Calculated properties

r2SCAN ΔSCF run on InGaZnO4 (amorphous, low density, 4.75 g/cm³), Ga atom (neighbours O at 1.76, 1.84, 1.86 and 1.89 Å; nearest metal Ga at 2.81 Å), defect-free, quenched sample 5 (remark: not checked against measurements; a learned potential made the glass) finished: Ga 2p BE shift vs. mean Ga BE of the defect-free film = -0.25 eV